First-principles data

Crystal & Space group & Functional & Shear modulus [GPa] & Young's modulus [GPa] & Poisson ratio & Density [g/cm³] & Hydrostatic bulk modulus [GPa] & Universal anisotropy index \\
\hline
Co2Ta9S6 & P-62m & r2SCAN meta-GGA & 63.3 & 165 & 0.30 & 10.6 & 137 & 0.12 \\
Ta6Al7 & R-3m & r2SCAN meta-GGA & 103 & 257 & 0.25 & 10.1 & 171 & 0.09 \\
C14H9CuN6S & P-1 & r²SCAN+rVV10 & 7.2 & 19.1 & 0.32 & 1.84 & 13.9 & 7.9 \\
Ti6ZnSb & Pm-3 & r2SCAN meta-GGA & 60.2 & 154 & 0.27 & 5.79 & 113 & 0.09 \\